First-principles data

Crystal	Symmetry	Theory	Result
cubic La2ZnGe	Fm-3m	SevenNet-l3i5 (machine-learned potential)	Hill shear modulus 18.62 GPa; Hill Young's modulus E_H 50.45 GPa; C11 71.96 GPa; C12 50.78 GPa; C44 27.17 GPa; isotropic Poisson ratio (VRH) 0.355
W2CrFe	Fm-3m	WC	largest atomic spin magnetic moment 0.000 Bohr magnetons